Calculated properties

Crystal  Space group  System  Method  Remark  Result
PtS6SnZr  P3m1, no. 156  Sb_S center (site 2 of 6), on 1 of 24 sublattice sites  DD-RSH-CAM  -  maximum spin magnetic moment on a single atom 0.359 μ_B
HfMn2O8W  Cmmm, no. 65  -  DFT-PBEsol  not the ground state  maximum spin magnetic moment on a single atom 3.300 μ_B
TiAl2Br8  C2/c  -  TASK  -  maximum spin magnetic moment on a single atom 1.722 μ_B
CrLaO8P2  P-3, no. 147  -  DFT-r2SCAN  -  maximum spin magnetic moment on a single atom 2.555 μ_B
CoRhF6  R-3  (11-20) surface, 7.4 Å film  DFT-r2SCAN  -  maximum spin magnetic moment on a single atom 2.978 μ_B
YSc4In3N8  P2/m  neutral In vacancy (site 2 of 2), 32-atom cell  HLE16  -  maximum spin magnetic moment on a single atom 0.420 μ_B
Cl3FrMn  P6_3/mmc, no. 194  -  PBEsol+SOC  -  maximum spin magnetic moment on a single atom 4.415 μ_B; maximum magnitude of the site-projected orbital moment 0.003 μ_B
Co3CuAl2  P4mm  neutral Al vacancy (next to 4 Al, 6 Co and 4 Cu), 24-atom cell  HISS  -  maximum spin magnetic moment on a single atom 1.828 μ_B
MnO5Se2  C2/c, no. 15  -  DFT-PBEsol  -  maximum spin magnetic moment on a single atom 4.230 μ_B
vacancy-ordered double perovskite Cl6Rb2Zr  Fm-3m, no. 225  neutral Vac_Rb center, 36-atom host supercell  DFT-r2SCAN  -  maximum spin magnetic moment on a single atom 0.041 μ_B
orthorhombic EuF3(010)  -  d_slab = 10.5 Å  DFT-PBEsol  -  maximum spin magnetic moment on a single atom 5.981 μ_B
SmScO3  Pnma  -  HISS  -  maximum spin magnetic moment on a single atom 4.872 μ_B